compound; symmetry; theory; result; lab value
Sc₃WRe₅; Imma; r2SCAN meta-GGA; "density 13.29 g/cc; formation energy with respect to competing phases 17 meV atom⁻¹; cohesive energy of the solid 6.73 eV atom⁻¹; density of states at the Fermi level 0.46 per eV per atom"; -
Zr₄C₃As; P6₃/mmc; r2SCAN meta-GGA; "density 6.70 g/cc; formation energy with respect to competing phases 2 meV atom⁻¹; cohesive energy of the solid 7.14 eV atom⁻¹; density of states at the Fermi level 0.23 per eV per atom"; -
BiHf₂₃O₄₈; F222; r2SCAN meta-GGA; "density 10.46 g/cc; formation energy with respect to competing phases 57 meV atom⁻¹; cohesive energy of the solid 7.59 eV atom⁻¹"; -
Ac₃AlTe₆; P2₁2₁2; r2SCAN meta-GGA; "density 6.84 g/cc; formation energy with respect to competing phases 19 meV atom⁻¹; cohesive energy of the solid 4.34 eV atom⁻¹"; -
CuVO₃; C2/m; r2SCAN meta-GGA; "density 4.58 g/cc; formation energy with respect to competing phases 32 meV atom⁻¹; cohesive energy of the solid 5.30 eV atom⁻¹"; -
BaOsF₆; R3̄; r2SCAN meta-GGA; "density 6.39 g/cc; formation energy with respect to competing phases -9 meV atom⁻¹; cohesive energy of the solid 4.76 eV atom⁻¹"; -
T-phase BiFeO₃; -; r2SCAN+U+rVV10; "density 7.96 g/cc; formation energy with respect to competing phases 24 meV atom⁻¹"; BiFeO3 (R3c): density 8.4 g/cm³
Hg₁₁O₄I₂BrCl; P1; r2SCAN+rVV10; "density 9.37 g/cc; formation energy with respect to competing phases -9 meV atom⁻¹; cohesive energy of the solid 1.70 eV atom⁻¹"; -